Calculated properties

PBEsol predicts that monoclinic Hf$_2$MnAs$_2$ (Cm) has a mean separation ⟨d⟩ between manganese and its 8 closest neighbors of 2.644 Å and a mean separation ⟨d⟩ between hafnium and its 8 closest neighbors of 2.815 Å.